[HSEsol] Co3 Rh1 Si8 (Pm-3m): computed band gap = 0.00 eV
[LDA+SOC] NH4At (Imm2), +1% biaxial strain in the (001) plane: computed band gap = 1.95 eV
[HSE06] Cr1 Mo2 Ti1 (P4/mmm): computed band gap = 0.00 eV
[HSE06] Mo4 Pd1 Si5 (P4/mmm), at the lattice parameters of Ru4PdSi5: computed band gap = 0.00 eV
[BEEF-vdW] Hg2Zn3S2Te3 (Imm2): computed band gap = 0.00 eV
[r2SCAN+rVV10] PtCu2Al (F-43m): computed band gap = 0.00 eV
[LDA] Ru1 Sn1 (Pm-3m), at the lattice parameters of RuAl: computed band gap = 0.00 eV
[HSE06] In3P2Sb (Cm): computed band gap = 0.19 eV
[PBEsol] Al1 B2 In1 P3 Sb1 (Pmm2): computed band gap = 0.00 eV
[HISS] Na2Ga2S3Se (R3m): computed band gap = 0.00 eV
[r2SCAN+SOC] Au1 Cu1 F6 (R-3), shear strain of +4.5% between the [0001] and [11-20] directions (remark: doubtful: the gap is so narrow that the bands may be crossed or inverted): computed band gap = 0.09 eV
[HSE06] Bi1 Na1 O6 Sn2 (R3): computed band gap = 3.30 eV